Calculated properties

crystal	space group	functional	E_f [eV per atom]
CsNa2PO4	Cmcm	r2SCAN meta-GGA	-2.33
tritin tetroxide (Sn3O4)	P2_1/c	r2SCAN meta-GGA	-1.59
Ba3Si6O12N2	P-3	r2SCAN meta-GGA	-2.93
Tl5P3O10	C2	r²SCAN+rVV10	-1.85
dicesium disulfide (Cs2S2)	Immm	r²SCAN+rVV10	-1.15
ZrClF	R-3m	HSE06+D3	-2.41
ordered Mg0.25Cd0.75Cl2	R-3m	r²SCAN+rVV10	-1.62
LaEu2O4Br	R-3m	r2SCAN meta-GGA	-3.12